{"formula": "Fe2Ga(110)", "sg": "I4/mmm", "xc": "r2SCAN meta-GGA", "work function [eV]": 4.68}
{"formula": "LiRh2O4", "sg": "Pmn21", "xc": "r2SCAN meta-GGA", "bulk modulus [GPa]": 165}
{"formula": "SrZrB2S6", "sg": "R-3", "xc": "r2SCAN meta-GGA", "formation energy [eV per atom]": -1.21}
{"formula": "LiZn6Al17Te32", "sg": "P-4", "xc": "HSE06 hybrid DFT", "calculated band gap [eV]": 2.50}
{"formula": "Mo3S8", "sg": "P3m1", "xc": "r2SCAN meta-GGA", "electronic permittivity by r2SCAN": 7.94}
{"formula": "WPt4(231)", "sg": "I4/m", "xc": "r2SCAN meta-GGA", "work function [eV]": 5.21}
{"formula": "Zr5InBi3", "sg": "P63/mcm", "xc": "r2SCAN meta-GGA", "shear modulus [GPa]": 56, "Young's modulus [GPa]": 142}
{"formula": "Hf5Ni15C", "sg": "P63mc", "case": "spin-paired calculation", "xc": "r2SCAN meta-GGA", "formation energy [eV per atom]": -0.41}
{"formula": "AlTaWO6", "sg": "Cmmm", "xc": "r2SCAN+rVV10", "formation energy [eV per atom]": -2.82}
{"formula": "MgScZrN3", "sg": "C2/m", "xc": "r2SCAN meta-GGA", "volume [Å³ per atom]": 11.4}
{"formula": "LiScO2", "sg": "P63/mmc", "xc": "HSE06 hybrid DFT", "volume [Å³ per atom]": 12.4}
{"formula": "Zn4PS2Br", "sg": "Pc", "xc": "r2SCAN meta-GGA", "calculated band gap [eV]": 2.47}